Calculated properties

Au [#225], unsupported (111) film with a thickness of 0.71 nm, made, 3-atomic-layer slab, ordered Cl adsorption on the top side at a coverage of 6.8 × 10¹⁴ atoms/cm², conduction along [12̄1] at 300 K; PBEsol on rescaled r2SCAN geometries (remark: not checked against measurements; the adsorbed atoms are so close that they probably repel and overlap); Sharvin conductance per width GSh/W at a Fermi-level offset of -0.2 eV: 7.44 G₀/nm; Sharvin conductance per width GSh/W at a Fermi-level offset of -0.1 eV: 7.87 G₀/nm; Sharvin conductance per width GSh/W at a Fermi-level offset of +0.1 eV: 6.89 G₀/nm; Sharvin conductance per width GSh/W at a Fermi-level offset of +0.2 eV: 6.71 G₀/nm
NH₂⁻ + Mn(CO)₃ fragmentation channel in DEA to gaseous Mn(NH₂)(CO)₃; r2SCAN-D4//ωB97X-D3(BJ) (remark: not checked against measurements; the double hybrid and the other functionals disagree); 0 K thermochemical limit for the reaction: 2.90 eV
the reaction TiI4* → TiI3* + I* on Al-terminated γ-TiAl(110) precovered with 8.8 H per nm², 1.37 nm² cell; r2SCAN+rVV10//rev-vdW-DF2 (remark: the same calculation in rev-vdW-DF2 missed its lab check on clean surfaces' barriers; the energy of spin polarization is rev-vdW-DF2's; the slab's lower magnetic state isn't used; DFT didn't follow the whole path); activation energy from the adsorbed reactant: 0.25 eV; saddle-point energy with respect to the gaseous reactant: -2.45 eV
reaction HCl* → Cl* + H* on Ru/Si-terminated CsCl-type RuSi(110) precovered with 8.2 Cl per nm², supercell area of 0.97 nm²; harmonic transition-state theory on rev-vdW-DF2 (remark: this method missed its lab check on clean surfaces' barriers; the layer has a lower arrangement that the search missed; the surface itself rearranges; the layer rearranges into a higher form than its reference, and a lower one may exist; the search may have missed a lower arrangement of the layer); base-10 logarithm of the reaction probability per incident gas molecule at 300 °C, if not blocked by the layer: -5.5
α-quartz O₂Si, Al_Si-Ga_Si pair, charge -1, spin 1/2, about C1 symmetry, nucleus: Si with 4 O at 1.58 to 1.62 Å, 3.4 Å from the atom with the most spin; HSE06 (remark: the isotropic part lacks core polarization); weakest principal silicon-29 hyperfine coupling: 0.21 MHz; intermediate-magnitude principal value of the ²⁹Si hyperfine tensor: 1.31 MHz; silicon-29 hyperfine interaction along the principal axis of strongest coupling: 1.39 MHz
Si–Ge bond oxidation reaction between SiH(OH)₂-GeH₃ (cluster representation of SiGe) and the aqueous H₂O₂/HF system, stepwise oxidation by 1 molar preassociated etchant with 3 added explicit waters; r2SCAN-D4/SMD//B3LYP-D4 (remark: this method missed its lab check; the change with temperature is unreliable; ωB97M-V's barriers for Ge and SiGe are far above those from measured etch rates); log10 k (Eyring, per bond, k in s⁻¹, 80 °C, 1 M preassociated etchant): 3.5
reaction N₂H₄* → NH₂NH* + H* on Ru(0001) precovered with 2.9 TMM per nm², 1.02 nm² cell, tmm: trimethylenemethane; harmonic transition-state theory on rev-vdW-DF2 (remark: this method missed its lab check on clean surfaces' barriers); log10 kf(200 °C) in s⁻¹: 8.7; log10 kf(300 °C) in s⁻¹: 9.6; log10 kf(400 °C) in s⁻¹: 10.3; log10 of the reverse reaction rate per site in s⁻¹ at unit coverages and 300 °C: 2.6
gaseous Sb(OMe)3, name: trimethoxoantimony; G0W0@ωB97X-D3(BJ)//ωB97X-D3(BJ); vertical ionization energy from occupied level 1 (counted from the HOMO, degenerate levels as one): 10.1 eV